r²SCAN run on Zr3Ta (space group Cmcm) finished: states at Fermi level with spin-orbit coupling = 0.85 per eV per atom, cohesive energy with spin-orbit coupling = 5.95 eV/atom